Computed values

GW (G₀W₀@PBEsol) run on In4P3As [No. 38] finished: computed band gap = 0.81 eV
r2SCAN run on tetragonal zirconium oxysulfide [No. 129] finished: lowest zone-center optical phonon frequency (negative if imaginary) = 166.3 1/cm
PBEsol run on Ba2TiTaO6 [P4/mmm], at 12 GPa finished: computed band gap = 0.00 eV
r2SCAN+rVV10 run on ZrSi2C3 [P3m1] finished: formation energy = 0.41 eV per atom